DFT results

| Compound | Symmetry | Method | Result |
|---|---|---|---|
| intermetallic SrCdAg₅ | I-4m2, No. 119 | PET-OMat-S (machine-learned potential) | shear modulus (Hill average) 17.86 GPa; Young's modulus (Hill average) 48.68 GPa; elastic constant C11 81.72 GPa; elastic constant C12 54.82 GPa; elastic constant C13 37.60 GPa; elastic constant C33 109.5 GPa |
| Sr2LuAgF8 | I4/mmm | PBEsol | shear modulus (Hill average) 29.24 GPa; Young's modulus (Hill average) 78.16 GPa; elastic constant C11 119.3 GPa; elastic constant C12 61.68 GPa; elastic constant C13 52.94 GPa |